Calculated properties

Crystal & System & Functional & Remark & Quadrupole coupling C_Q of ¹⁷O [MHz] & Field-gradient asymmetry η \\
\hline
amorphous InGaZnO₄ with a low mass density of 5.24 g cm⁻³ & O atom (bonded to 1 In, 1 Ga and 1 Zn at 1.80 to 2.10 Å), defect-free, quenched sample 2 & r²SCAN & such values missed their lab check; a learned potential made the glass & 4.80 & 0.87 \\